DFT results

According to LAK on r²SCAN geometries, a Ga atom (neighbours O at 1.84, 1.85 and 1.86 Å; H at 1.59 Å; nearest metal Zn at 2.88 Å; 1.59 Å from the defect) at an O vacancy holding one H (charge -1; as H on metal; the missing O was bonded to 1 In and 2 Ga; nearest metals Ga at 1.6 Å, Ga at 1.8 Å, In at 2.3 Å, Zn at 3.2 Å and Zn at 3.2 Å) in reduced-density amorphous InGaZnO4 (ρ = 4.75 g cm⁻³) (remark: such values missed their lab check; a learned potential made the glass; metals trap two of the electrons, and in HSE06 such forms are almost never as stable as charge +1) has a quadrupole coupling C_Q of ⁷¹Ga of 12.8 MHz and a field-gradient asymmetry η of 0.25.